Pb3MoO6 (No. 12) (-1% biaxial strain in the (001) plane) was studied in HSE06 hybrid DFT, where its photon energy at which the absorption coefficient reaches 10 μm⁻¹ equals 3.112 eV, its optical reflectance for 589 nm light equals 21.21 %, its refractive index at a wavelength of 589 nm equals 2.707, its optical extinction coefficient at a wavelength of 589 nm equals 0.002, its refractive index at a wavelength of 193 nm equals 1.963 and its optical extinction coefficient at a wavelength of 193 nm equals 1.384.